Calculated properties

H-covered Ru(10$\bar{1}$1) surface, 15.1 H atoms/nm² / BEEF-vdW on rescaled rev-vdW-DF2 geometries (remark: the same calculation in rev-vdW-DF2 missed its lab check on pure metals) / mean E$_{ads}$(H) per atom, ref. ½ H$_2$(g), exothermic < 0: -0.34 eV